Relaxed structures from a DFT study of interstitial O near the interface of amorphous HfO2 on monolayer WSe2

They can include metastable forms and reference structures, such as a clean host or a free molecule. Learned potentials proposed many of the starting structures, and made any amorphous part.

A periodic cell (H8Hf50O105Se32W16, charge -1, net moment 1 μB), relaxed in r2SCAN+rVV10:
211
Lattice="13.1978 0 0 0 11.4296 0 0 0 20.1295" pbc="T T T"
Se 1.866 0.394 1.54
Se 5.183 0.427 1.53
Se 8.533 0.395 1.5
Se 11.822 0.413 1.538
Se 3.514 3.239 1.547
Se 6.85 3.247 1.511
Se 10.172 3.244 1.524
Se 0.239 3.251 1.539
Se 5.165 6.123 1.509
Se 8.514 6.149 1.499
Se 11.814 6.094 1.54
Se 0.25 8.963 1.543
Se 6.877 8.997 1.523
Se 10.185 8.965 1.519
Se 1.888 6.107 1.568
Se 3.513 8.982 1.551
W 6.849 5.182 3.125
W 1.878 2.291 3.215
W 5.195 2.311 3.199
W 8.507 2.288 3.179
W 11.792 2.303 3.215
W 0.238 5.146 3.217
W 3.538 5.142 3.202
W 10.148 5.15 3.183
W 1.894 8.017 3.222
W 5.194 8.037 3.165
W 8.521 8.037 3.181
W 11.804 8.003 3.203
W 0.245 10.869 3.222
W 3.522 10.869 3.191
W 6.869 10.894 3.169
W 10.178 10.862 3.176
Se 5.179 0.377 4.82
Se 8.545 0.368 4.825
Se 5.213 6.108 4.802
Se 8.484 6.107 4.823
Se 6.852 8.986 4.834
Se 1.897 0.387 4.888
Se 11.79 0.395 4.882
Se 3.529 3.242 4.873
Se 6.865 3.158 4.888
Se 0.231 3.253 4.886
Se 10.127 3.257 4.865
Se 1.889 6.101 4.873
Se 11.779 6.1 4.878
Se 0.242 8.962 4.891
Se 3.562 8.968 4.871
Se 10.159 8.97 4.865
O 7.006 1.888 6.285
H 5.769 6.866 7.038
H 2.792 5.864 7.219
O 5.305 3.62 7.277
H 8.553 7.109 7.341
H 0.431 0.482 7.523
O 3.52 6.257 7.719
O 0.188 10.982 7.682
O 1.026 2.214 7.78
O 11.083 2.592 7.864
O 6.124 6.498 7.858
Hf 6.084 1.887 8.023
O 8.473 7.806 8.007
O 2.888 9.526 8.202
O 4.099 1.094 8.252
O 13.176 5.179 8.488
Hf 12.783 3.302 8.646
O 1.099 7.812 8.57
O 8.097 1.509 8.668
Hf 5.023 4.861 8.725
O 11.995 8.767 8.931
O 6.122 11.287 8.934
Hf 2.493 2.02 9.076
O 10.756 6.502 9.072
Hf 3.047 7.678 9.148
Hf 0.71 9.795 9.103
O 3.201 3.94 9.179
Hf 10.072 8.365 9.336
Hf 4.162 10.643 9.26
Hf 10.029 2.112 9.395
O 5.055 8.668 9.351
Hf 6.869 7.619 9.464
O 8.882 3.855 9.64
Hf 12.805 6.815 9.588
O 5.935 3.146 9.683
O 2.158 0.089 9.781
O 9.953 11.287 9.768
O 8.176 9.295 9.869
Hf 7.883 11.336 9.925
O 6.531 5.701 10.155
O 11.823 1.424 10.344
O 0.91 3.036 10.263
O 4.075 6.17 10.264
O 11.399 3.75 10.354
Hf 9.994 5.288 10.644
O 1.639 6.353 10.645
O 2.283 9.153 10.648
O 8.863 7.123 10.767
O 13.126 10.68 10.927
Hf 7.403 3.352 11.012
Hf 2.411 4.493 11.018
O 3.244 2.181 11.118
O 8.489 1.509 11.22
O 13.147 8.137 11.236
O 10.543 9.059 11.25
O 4.326 10.872 11.345
O 11.653 6.152 11.439
Hf 11.23 11.18 11.395
O 6.42 7.957 11.588
O 7.099 10.578 11.71
Hf 12.697 2.748 11.838
Hf 1.774 11.103 11.815
Hf 5.299 6.15 11.883
Hf 8.483 8.822 12.084
O 8.968 4.39 12.16
Hf 1.743 7.853 12.158
O 6.33 1.975 12.281
Hf 4.43 1.381 12.439
O 0.932 4.34 12.421
O 3.848 4.731 12.392
O 6.447 4.533 12.452
O 3.84 7.905 12.488
Hf 5.305 9.46 12.6
O 0.821 1.338 12.669
Hf 11.725 7.744 12.686
O 11.316 1.315 12.794
O 9.405 10.735 12.905
Hf 7.686 0.598 13.142
O 1.394 9.619 13.172
O 3.003 0.239 13.373
O 11.844 3.788 13.394
O 9.77 8.123 13.531
O 5.646 11.38 13.64
O 0.467 7.242 13.67
O 7.17 9.005 13.721
O 11.923 9.638 13.66
O 8.574 2.318 13.862
Hf 7.881 4.297 13.921
O 3.718 2.554 14.008
O 5.263 6.363 14.046
O 8.022 6.297 14.085
Hf 0.098 5.141 14.167
O 11.488 6.273 14.185
Hf 10.567 2.475 14.27
Hf 4.275 4.442 14.444
Hf 1.912 1.593 14.477
O 2.666 5.689 14.556
O 4.818 9.072 14.63
Hf 10.24 10.104 14.805
O 0.756 3.213 14.869
O 6.242 3.931 15.044
Hf 0.362 9.467 15.036
Hf 6.669 7.586 15.082
O 7.761 11.368 15.132
O 9.64 4.333 15.161
Hf 9.786 6.551 15.171
Hf 3.512 7.375 15.235
O 10.241 0.721 15.33
O 1.245 11.303 15.447
Hf 5.678 10.774 15.559
O 2.077 8.67 15.787
O 10.176 8.408 15.955
O 11.96 10.363 16.033
O 11.546 2.649 16.113
O 13.189 5.248 16.194
O 7.965 6.855 16.435
O 5.202 7.138 16.379
O 2.328 2.119 16.5
O 4.234 4.052 16.548
O 6.101 1.181 16.626
O 6.715 9.353 16.575
O 4.048 11.11 16.804
Hf 8.35 0.821 16.938
O 8.158 2.903 16.868
Hf 0.274 3.27 16.918
O 12.891 8.06 16.86
Hf 6.211 3.409 17.036
O 2.953 6.62 17.04
O 10.231 5.898 17.126
Hf 11.435 0.622 17.155
O 9.655 10.648 17.19
Hf 10.124 3.775 17.264
Hf 1.976 0.181 17.412
O 0.121 1.23 17.613
Hf 1.703 8.045 17.826
Hf 10.851 8.94 17.803
Hf 12.397 6.168 17.944
O 10 1.737 18.006
O 6.47 5.144 18.027
Hf 3.239 3.142 18.111
O 11.925 4.142 18.186
Hf 4.747 6.477 18.187
Hf 8.18 6.44 18.318
O 1.419 9.988 18.329
Hf 5.111 0.519 18.418
O 1.44 3.788 18.408
O 7.324 0.063 18.513
Hf 7.109 9.433 18.529
O 5.256 2.6 18.642
O 8.89 8.374 18.597
O 11.783 10.58 18.709
O 3.145 1.144 18.801
O 9.026 4.584 18.922
O 0.847 6.649 18.891
O 6.463 7.501 18.872
O 3.644 8.108 18.867
H 12.727 10.453 18.924
O 11.325 7.472 18.981
O 3.629 5.001 19.14
H 4.159 8.934 19.097
O 5.282 10.086 19.124
H 2.707 5.316 19.237
H 8.5 3.978 19.46

A periodic cell (H8Hf50O105Se32W16, charge -2), relaxed in r2SCAN+rVV10:
211
Lattice="13.1978 0 0 0 11.4296 0 0 0 20.1295" pbc="T T T"
Se 8.594 0.556 1.536
Se 6.912 3.407 1.51
Se 10.254 3.411 1.535
Se 5.223 6.272 1.531
Se 8.576 6.31 1.519
Se 11.878 6.281 1.544
Se 1.941 0.549 1.598
Se 5.247 0.585 1.575
Se 11.884 0.568 1.587
Se 0.314 3.409 1.563
Se 3.579 3.383 1.573
Se 1.944 6.288 1.567
Se 0.313 9.141 1.575
Se 3.577 9.165 1.589
Se 6.932 9.16 1.555
Se 10.243 9.153 1.562
W 5.268 2.487 3.222
W 8.583 2.472 3.18
W 11.865 2.471 3.243
W 0.3 5.321 3.223
W 3.582 5.304 3.204
W 6.92 5.323 3.158
W 10.221 5.326 3.19
W 1.955 8.185 3.248
W 5.255 8.193 3.189
W 8.579 8.2 3.207
W 11.868 8.176 3.232
W 10.225 11.049 3.236
W 6.93 11.064 3.21
W 1.946 2.453 3.258
W 0.31 11.031 3.273
W 3.609 11.047 3.257
Se 6.954 3.438 4.833
Se 5.257 6.25 4.796
Se 8.554 6.274 4.841
Se 1.963 0.554 4.94
Se 5.289 0.587 4.896
Se 8.569 0.588 4.884
Se 11.854 0.573 4.928
Se 0.299 3.435 4.912
Se 3.607 3.418 4.9
Se 10.197 3.437 4.874
Se 1.943 6.265 4.883
Se 11.845 6.267 4.894
Se 0.306 9.118 4.93
Se 3.63 9.123 4.907
Se 6.913 9.143 4.862
Se 10.214 9.136 4.899
H 5.353 7.33 6.916
O 5.581 3.627 7.324
H 8.404 7.143 7.415
H 2.644 5.524 7.463
H 0.311 0.318 7.595
O 3.362 6.154 7.635
O 5.866 6.953 7.638
O 0.953 2.043 7.726
O 0.004 10.837 7.75
O 10.904 2.559 7.846
O 8.413 7.834 8.089
O 2.686 9.393 8.185
O 4.157 0.93 8.335
Hf 5.847 2.066 8.503
O 13.105 4.984 8.475
O 0.898 7.672 8.53
O 7.786 1.485 8.628
Hf 12.687 3.094 8.616
Hf 5.069 5.121 8.562
O 6.133 10.314 8.924
Hf 2.43 1.938 9.033
O 3.253 3.8 8.961
O 11.837 8.587 8.972
O 10.66 6.245 9.189
Hf 2.808 7.491 9.153
Hf 0.517 9.626 9.168
Hf 6.589 8.126 9.308
Hf 3.992 10.425 9.28
Hf 9.958 2.078 9.447
Hf 9.987 8.108 9.497
Hf 12.72 6.588 9.614
O 4.591 8.441 9.58
O 2.12 0.044 9.8
O 5.831 3.624 9.804
O 8.791 3.776 9.839
O 9.769 11.384 9.769
O 6.412 6.169 9.85
O 8.259 9.228 10.042
Hf 7.65 11.283 9.987
O 11.876 1.36 10.105
O 0.939 2.954 10.175
O 3.972 5.902 10.212
O 11.364 3.627 10.364
O 5.984 1.264 10.512
O 1.622 6.263 10.58
O 2.147 9.089 10.609
Hf 2.594 4.351 10.944
Hf 9.995 5.124 10.896
O 13.05 10.622 10.954
O 3.279 2.249 11.078
Hf 7.285 3.078 11.073
O 9.131 7.007 11.166
O 13.105 8.049 11.198
O 10.568 9.094 11.315
O 4.234 10.721 11.344
Hf 11.157 11.192 11.289
O 8.47 1.392 11.353
O 11.774 5.981 11.493
O 6.418 8.037 11.538
Hf 5.378 6.155 11.717
Hf 12.782 2.7 11.773
O 7.096 10.525 11.813
Hf 1.762 11.008 11.822
Hf 1.722 7.772 12.139
O 6.799 4.754 12.184
Hf 8.504 8.815 12.171
Hf 4.591 1.349 12.273
O 1.071 4.252 12.347
O 4.051 4.626 12.336
O 9.266 3.934 12.42
O 3.817 7.82 12.419
O 11.263 1.378 12.556
Hf 5.274 9.416 12.59
O 0.807 1.264 12.652
Hf 11.704 7.683 12.676
O 6.453 2.274 12.851
O 9.41 10.681 12.995
O 3.06 0.286 13.236
O 1.459 9.527 13.173
Hf 7.706 0.565 13.253
O 11.967 3.74 13.338
O 0.467 7.166 13.627
O 5.638 11.361 13.602
O 9.79 8.133 13.662
O 7.17 8.937 13.774
O 12.015 9.477 13.77
O 3.768 2.525 13.949
Hf 7.881 4.12 13.897
O 5.305 6.334 13.925
Hf 0.169 5.085 14.083
O 8.062 6.157 14.109
O 8.629 2.139 14.24
Hf 10.615 2.459 14.163
O 11.478 6.205 14.162
Hf 1.979 1.563 14.418
Hf 4.259 4.409 14.386
O 2.66 5.674 14.45
O 4.794 9.046 14.591
O 0.832 3.182 14.828
Hf 10.33 9.98 14.828
O 10.716 0.584 15.038
O 6.213 4.008 15.049
Hf 6.687 7.45 15.007
Hf 0.413 9.351 15.109
O 9.635 4.295 15.204
Hf 9.802 6.486 15.19
Hf 3.539 7.351 15.162
O 7.696 11.312 15.201
O 1.272 11.274 15.402
Hf 5.638 10.731 15.536
O 2.252 8.727 15.776
O 11.542 2.657 16.058
O 0 5.183 16.102
O 10.27 8.304 16.073
O 12.036 10.167 16.233
O 5.214 7.052 16.312
O 7.973 6.891 16.445
O 2.363 2.078 16.468
O 6.054 1.197 16.622
O 4.196 4.071 16.552
O 0.003 7.849 16.622
O 6.59 9.336 16.636
O 4.04 11.091 16.796
Hf 0.263 3.251 16.857
O 9.619 10.708 16.937
Hf 11.459 0.611 16.993
Hf 8.252 0.842 16.964
O 8.092 2.931 16.97
Hf 6.156 3.399 17.009
O 2.968 6.57 16.976
Hf 10.115 3.754 17.235
O 10.192 5.877 17.175
Hf 1.945 0.142 17.362
O 0.116 1.202 17.555
Hf 12.426 6.208 17.79
Hf 1.75 7.995 17.783
O 9.986 1.69 17.873
Hf 10.634 9.046 17.9
O 6.469 5.127 18.024
Hf 3.201 3.116 18.079
O 11.934 4.166 18.111
Hf 4.726 6.404 18.125
Hf 8.151 6.412 18.301
O 1.421 9.937 18.276
Hf 5.056 0.526 18.398
O 1.408 3.744 18.381
O 7.3 0.037 18.526
O 5.215 2.594 18.648
Hf 6.961 9.397 18.56
O 8.811 8.424 18.672
O 3.109 1.118 18.788
O 0.839 6.604 18.839
O 11.549 10.724 18.773
O 9.009 4.579 18.947
O 6.417 7.454 18.886
O 11.447 7.595 18.854
O 3.661 8.021 18.89
O 3.589 4.985 19.14
H 4.136 8.857 19.138
H 12.468 10.583 19.05
H 2.667 5.307 19.212
O 5.202 10.121 19.203
H 8.416 3.966 19.401

A periodic cell (H8Hf50O105Se32W16, charge -2), relaxed in r2SCAN+rVV10:
211
Lattice="13.1978 0 0 0 11.4296 0 0 0 20.1295" pbc="T T T"
Se 8.558 0.588 1.539
Se 6.878 3.434 1.508
Se 10.219 3.435 1.54
Se 5.188 6.301 1.522
Se 8.546 6.335 1.516
Se 11.843 6.306 1.545
Se 6.904 9.189 1.547
Se 1.903 0.579 1.594
Se 5.216 0.61 1.571
Se 11.846 0.597 1.587
Se 0.277 3.436 1.564
Se 3.544 3.406 1.569
Se 1.907 6.313 1.561
Se 0.276 9.169 1.572
Se 3.539 9.197 1.576
Se 10.208 9.182 1.561
W 5.234 2.514 3.219
W 8.544 2.502 3.186
W 11.831 2.497 3.247
W 0.266 5.348 3.223
W 3.544 5.332 3.195
W 6.885 5.351 3.151
W 10.188 5.351 3.191
W 1.922 8.213 3.24
W 5.22 8.229 3.174
W 8.544 8.226 3.204
W 11.833 8.203 3.231
W 3.572 11.076 3.249
W 6.894 11.089 3.209
W 10.19 11.077 3.238
W 1.911 2.481 3.256
W 0.275 11.059 3.271
Se 6.911 3.474 4.837
Se 5.217 6.291 4.776
Se 8.518 6.3 4.835
Se 1.929 0.581 4.937
Se 5.251 0.615 4.892
Se 8.53 0.615 4.886
Se 11.821 0.598 4.929
Se 3.573 3.448 4.896
Se 0.267 3.462 4.914
Se 10.162 3.464 4.879
Se 1.913 6.295 4.879
Se 11.812 6.295 4.894
Se 0.275 9.144 4.924
Se 3.596 9.152 4.897
Se 6.875 9.166 4.859
Se 10.179 9.161 4.898
H 5.478 7.061 6.921
O 5.51 3.415 7.34
H 2.597 5.63 7.432
H 8.515 6.975 7.401
H 0.285 0.333 7.596
O 3.379 6.161 7.647
O 5.958 6.652 7.649
O 0.029 10.833 7.737
O 0.885 2.055 7.753
O 10.872 2.591 7.88
O 8.462 7.692 8.044
O 2.722 9.421 8.192
O 4.003 0.985 8.3
Hf 5.85 1.841 8.519
O 13.102 5.019 8.471
Hf 12.649 3.143 8.639
Hf 5 4.923 8.556
O 0.976 7.673 8.552
O 6.079 10.939 8.713
O 7.879 1.589 8.769
O 3.165 3.834 8.99
O 11.886 8.577 8.958
Hf 2.358 1.948 9.062
O 10.692 6.266 9.214
Hf 2.895 7.543 9.158
Hf 0.577 9.641 9.156
Hf 4.039 10.511 9.231
Hf 6.697 7.775 9.32
O 4.823 8.538 9.332
Hf 9.94 2.086 9.485
Hf 10.014 8.122 9.453
Hf 12.748 6.617 9.627
O 2.094 0.023 9.8
O 5.736 3.468 9.803
O 9.783 11.36 9.784
O 8.791 3.802 9.908
O 6.453 5.933 9.896
O 8.177 9.204 9.918
Hf 7.664 11.272 9.982
O 11.87 1.363 10.139
O 0.901 2.992 10.203
O 4.009 5.943 10.216
O 11.36 3.646 10.393
O 5.993 1.237 10.614
O 1.642 6.263 10.6
O 2.209 9.058 10.613
Hf 9.981 5.133 10.937
Hf 7.247 3.026 11.036
Hf 2.567 4.371 10.962
O 13.063 10.605 10.95
O 3.249 2.222 11.09
O 9.028 7.006 11.058
O 13.129 8.052 11.217
O 10.546 9.063 11.281
O 4.258 10.697 11.309
Hf 11.171 11.184 11.298
O 8.479 1.377 11.386
O 11.752 6.011 11.515
O 6.402 7.949 11.506
Hf 12.771 2.698 11.796
Hf 5.377 6.084 11.76
O 7.12 10.463 11.785
Hf 1.773 11.005 11.825
Hf 1.738 7.759 12.144
Hf 8.501 8.783 12.127
O 6.822 4.698 12.187
Hf 4.591 1.354 12.287
O 1.07 4.263 12.373
O 4.042 4.59 12.35
O 3.837 7.804 12.396
O 9.365 3.945 12.51
O 11.261 1.372 12.576
Hf 5.287 9.381 12.559
O 0.814 1.256 12.661
Hf 11.729 7.683 12.704
O 6.475 2.283 12.884
O 9.416 10.658 12.977
O 3.077 0.268 13.239
Hf 7.712 0.546 13.238
O 1.469 9.523 13.17
O 11.995 3.731 13.378
O 9.789 8.088 13.614
O 5.657 11.336 13.57
O 0.478 7.189 13.659
O 7.169 8.88 13.733
O 12.004 9.499 13.756
Hf 7.867 4.063 13.89
O 5.291 6.299 13.932
O 3.776 2.507 13.973
Hf 0.193 5.086 14.114
O 8.052 6.115 14.108
Hf 10.607 2.471 14.168
O 11.502 6.201 14.192
O 8.619 2.104 14.274
Hf 1.983 1.544 14.427
Hf 4.244 4.39 14.423
O 2.649 5.677 14.451
O 4.795 9.029 14.568
O 0.864 3.18 14.848
Hf 10.307 9.982 14.815
O 10.692 0.58 15.046
Hf 6.69 7.418 14.998
O 6.204 4.014 15.068
Hf 0.408 9.335 15.1
O 9.632 4.271 15.231
Hf 9.797 6.456 15.181
Hf 3.535 7.347 15.173
O 7.707 11.259 15.179
O 1.269 11.258 15.403
Hf 5.638 10.711 15.512
O 2.248 8.722 15.784
O 10.248 8.295 16.039
O 11.554 2.645 16.062
O 0.025 5.171 16.13
O 12.025 10.15 16.223
O 5.214 7.037 16.31
O 7.973 6.869 16.44
O 2.366 2.056 16.482
O 6.06 1.186 16.589
O 4.183 4.055 16.562
O 13.19 7.845 16.631
O 6.587 9.315 16.613
O 4.044 11.073 16.778
Hf 8.256 0.835 16.925
Hf 0.269 3.232 16.871
O 9.616 10.69 16.936
Hf 11.458 0.596 16.99
O 8.088 2.924 16.987
Hf 6.158 3.393 17.018
O 2.968 6.566 16.98
Hf 10.116 3.74 17.244
O 10.199 5.871 17.174
Hf 1.946 0.122 17.366
O 0.118 1.181 17.558
Hf 12.421 6.191 17.801
Hf 1.743 7.986 17.789
O 9.985 1.676 17.863
Hf 10.65 9.028 17.869
O 6.464 5.12 18.034
Hf 3.202 3.092 18.095
O 11.935 4.153 18.123
Hf 4.729 6.402 18.131
Hf 8.155 6.407 18.299
O 1.419 9.924 18.291
Hf 5.067 0.507 18.375
O 1.408 3.711 18.407
O 7.303 0.03 18.49
Hf 6.978 9.392 18.534
O 5.22 2.571 18.645
O 8.82 8.412 18.652
O 3.119 1.089 18.788
O 0.838 6.591 18.845
O 11.547 10.706 18.764
O 6.423 7.454 18.879
O 11.444 7.588 18.855
O 3.662 8.019 18.89
O 9.01 4.577 18.951
O 3.592 4.976 19.136
H 4.141 8.854 19.135
H 12.463 10.568 19.051
H 2.669 5.296 19.21
O 5.218 10.111 19.189
H 8.414 3.965 19.402

A periodic cell (H8Hf50O105Se32W16), relaxed in HSE06+D3(BJ):
211
Lattice="13.1978 0 0 0 11.4296 0 0 0 20.1295" pbc="T T T"
Se 8.779 0.666 1.469
Se 7.069 3.525 1.484
Se 10.407 3.505 1.522
Se 5.359 6.364 1.548
Se 8.733 6.387 1.506
Se 12.037 6.364 1.545
Se 7.085 9.213 1.499
Se 10.397 9.234 1.537
Se 2.074 0.644 1.581
Se 5.384 0.678 1.602
Se 12.044 0.659 1.552
Se 0.466 3.506 1.563
Se 3.707 3.502 1.561
Se 2.088 6.378 1.575
Se 0.468 9.228 1.576
Se 3.709 9.241 1.571
W 8.722 2.562 3.142
W 7.081 5.42 3.143
W 7.168 11.11 3.119
W 2.101 2.542 3.237
W 12.014 2.552 3.211
W 5.42 2.67 3.178
W 0.448 5.413 3.217
W 3.718 5.4 3.207
W 10.374 5.417 3.167
W 2.11 8.271 3.239
W 5.404 8.309 3.16
W 8.723 8.283 3.162
W 12.015 8.261 3.206
W 0.453 11.131 3.246
W 3.689 11.096 3.234
W 10.38 11.149 3.182
Se 5.49 0.674 4.609
Se 8.735 0.673 4.819
Se 7.11 3.547 4.811
Se 10.343 3.519 4.827
Se 5.418 6.382 4.774
Se 8.716 6.373 4.801
Se 7.078 9.238 4.808
Se 10.358 9.234 4.838
Se 2.09 0.648 4.915
Se 11.993 0.659 4.879
Se 0.444 3.515 4.876
Se 3.744 3.516 4.871
Se 2.085 6.359 4.869
Se 11.989 6.359 4.865
Se 0.446 9.211 4.889
Se 3.777 9.203 4.888
O 5.806 0.619 6.264
H 5.771 6.658 7.062
O 5.429 3.444 7.272
H 2.746 5.659 7.271
H 8.471 7.021 7.349
H 0.344 0.353 7.563
O 3.493 6.091 7.694
O 0.121 10.85 7.7
O 0.908 2.098 7.787
O 10.954 2.508 7.838
O 6.094 6.315 7.902
Hf 5.927 1.674 8.04
O 8.375 7.725 7.998
O 2.794 9.393 8.198
O 3.969 0.974 8.36
O 7.952 1.343 8.488
O 13.061 5.06 8.47
Hf 12.657 3.188 8.635
O 1.019 7.68 8.563
Hf 4.978 4.686 8.741
O 11.909 8.635 8.923
O 10.647 6.396 9.035
Hf 2.353 1.906 9.116
Hf 2.978 7.53 9.114
Hf 0.627 9.653 9.122
O 5.977 11.17 9.055
O 3.128 3.81 9.154
Hf 9.979 8.258 9.33
O 4.972 8.527 9.332
Hf 4.028 10.499 9.312
Hf 9.886 2.017 9.356
Hf 6.793 7.494 9.486
O 8.747 3.739 9.619
Hf 12.709 6.698 9.568
O 5.785 2.951 9.717
O 9.847 11.216 9.735
O 2.05 11.402 9.833
O 8.084 9.2 9.858
Hf 7.78 11.234 9.901
O 0.799 2.94 10.25
O 6.464 5.518 10.202
O 4.041 6.049 10.229
O 11.706 1.351 10.306
O 11.281 3.659 10.336
Hf 9.89 5.185 10.598
O 1.598 6.237 10.624
O 2.234 9.039 10.628
O 8.774 7.042 10.736
O 13.014 10.581 10.938
Hf 7.253 3.312 11.02
Hf 2.338 4.364 11.024
O 8.351 1.445 11.118
O 3.135 2.133 11.146
O 13.097 8.029 11.204
O 10.462 8.985 11.236
O 11.535 6.087 11.396
O 4.251 10.76 11.378
Hf 11.123 11.114 11.359
O 6.355 7.858 11.583
O 7.057 10.49 11.718
Hf 12.602 2.644 11.824
Hf 5.204 6.074 11.898
Hf 1.646 10.996 11.853
O 8.818 4.355 12.115
Hf 1.696 7.734 12.131
Hf 8.426 8.75 12.081
O 6.254 1.9 12.309
Hf 4.352 1.28 12.423
O 0.849 4.219 12.409
O 3.736 4.696 12.404
O 6.297 4.438 12.537
O 3.79 7.809 12.485
Hf 5.253 9.369 12.616
O 0.721 1.242 12.68
Hf 11.678 7.654 12.666
O 11.236 1.232 12.774
O 9.355 10.667 12.902
Hf 7.613 0.528 13.133
O 1.333 9.487 13.184
O 2.909 0.177 13.359
O 11.743 3.702 13.355
O 9.722 8.065 13.531
O 0.427 7.045 13.582
O 5.573 11.295 13.629
O 7.122 8.93 13.711
O 11.903 9.505 13.703
O 8.539 2.255 13.805
Hf 7.84 4.234 13.922
O 3.672 2.474 13.993
Hf 13.186 5.032 14.137
O 7.975 6.229 14.11
O 5.228 6.316 14.066
O 11.414 6.197 14.159
Hf 10.505 2.39 14.275
Hf 4.295 4.352 14.423
Hf 1.854 1.548 14.468
O 2.713 5.579 14.639
O 4.786 9 14.642
Hf 10.23 10.023 14.789
O 0.653 3.124 14.864
O 6.246 3.879 15.092
Hf 6.624 7.536 15.087
Hf 0.332 9.42 15.079
O 7.672 11.354 15.12
O 9.585 4.257 15.157
Hf 9.735 6.497 15.173
O 10.184 0.648 15.334
Hf 3.493 7.285 15.267
O 1.217 11.249 15.46
Hf 5.619 10.737 15.563
O 2.037 8.579 15.789
O 10.167 8.35 15.958
O 11.917 10.326 16.039
O 11.481 2.591 16.125
O 13.122 5.188 16.166
O 7.944 6.867 16.444
O 5.187 7.096 16.414
O 2.274 2.08 16.485
O 4.233 3.962 16.534
O 6.661 9.351 16.597
O 6.067 1.139 16.651
O 4.012 11.079 16.825
Hf 8.303 0.774 16.936
O 8.127 2.85 16.898
Hf 0.221 3.225 16.918
O 12.882 8.025 16.854
Hf 6.195 3.392 17.078
O 10.173 5.833 17.114
O 2.954 6.606 17.104
Hf 11.386 0.576 17.162
O 9.604 10.6 17.201
Hf 10.081 3.72 17.282
Hf 1.941 0.163 17.416
O 0.074 1.195 17.613
Hf 1.677 8.017 17.845
Hf 10.793 8.911 17.812
Hf 12.368 6.135 17.913
O 9.958 1.684 18.017
O 6.45 5.141 18.049
Hf 3.212 3.118 18.081
O 11.889 4.109 18.182
Hf 4.739 6.487 18.236
Hf 8.168 6.43 18.315
O 1.381 9.963 18.319
Hf 5.088 0.502 18.419
O 1.421 3.772 18.373
O 7.306 0.049 18.541
Hf 7.084 9.428 18.54
O 8.863 8.366 18.62
O 5.226 2.575 18.667
O 11.755 10.539 18.718
O 3.118 1.135 18.793
O 8.989 4.57 18.947
O 0.794 6.627 18.892
O 11.262 7.408 18.948
O 6.462 7.495 18.912
O 3.61 8.098 18.943
H 12.705 10.406 18.88
O 3.624 4.976 19.142
H 4.12 8.926 19.141
H 2.703 5.286 19.203
O 5.273 10.096 19.18
H 8.436 3.987 19.475
